With r2SCAN+U, we obtain for Ni5SbP6O24 (R3, no. 146) a mean Bader charge (Ni) of 1.51 e, a mean Bader charge (Sb) of 3.25 e, a mean Bader charge (P) of 3.89 e and a mean Bader charge (O) of -1.42 e.